Computed values

Cu_Ir at the Σ5 (310)[001] STGB of CsCl-type IrAl, 1 solute atom per 0.85 nm² / r²SCAN (remark: not checked against measurements) / segregation energy from a substitutional site in bulk IrAl (negative if bound) (most stable site): -0.44 eV